First-principles data

At the G0W0 from r²SCAN (with r²SCAN's spin-orbit coupling added) level, BiLaO2Te [No. 107] shows a computed direct QP gap (G₀W₀+SOC) of 1.45 eV and a computed offset of the smallest direct gap above the band gap in G0W0 with SOC of 0.16 eV.